First-principles data

At the CHGNet 0.3.0 (machine-learned potential) level, the (001) surface of IrSb2 in P21/c (6.1 Å film) shows a surface formation energy of 0.32 J m-2.